Computed values

Q: What does r2SCAN+rVV10//rev-vdW-DF2 give for atomic Zn adsorbed on Co(0001) (remark: the same calculation in rev-vdW-DF2 missed its lab check)?
A: The adsorption energy (negative if bound) is -1.75 eV and the formation energy (against Zn(s)) is -0.08 eV.